At the DFT-r2SCAN level, AcAlN2 (Pmmn) shows a shear modulus of 71 GPa and an E-modulus of 185 GPa.

At the r²SCAN+rVV10 level, CsTa₂₅Te₆Se₄ (P4) shows a shear modulus of 25 GPa and an E-modulus of 61 GPa.

According to DFT-r2SCAN, IrSiSe (P2₁/c) has a shear modulus of 101 GPa and an E-modulus of 251 GPa.

At the DFT-r2SCAN level, HoPd2Ge (Pnma) shows a shear modulus of 47 GPa and an E-modulus of 125 GPa.

According to DFT-r2SCAN, ordered LiGa₀.₅Al₀.₅O₂ (P2/m) has a shear modulus of 99 GPa and an E-modulus of 243 GPa.

According to DFT-r2SCAN, AlZr₃N₂ (P6₃/mmc) has a shear modulus of 123 GPa and an E-modulus of 300 GPa.

According to r²SCAN+rVV10, In₃₂GeBi₃₀Te (P4̄3m) has a shear modulus of 17 GPa and an E-modulus of 44 GPa.

At the r²SCAN+rVV10 level, SO3 (R-3c) shows a shear modulus of 234 GPa and an E-modulus of 512 GPa.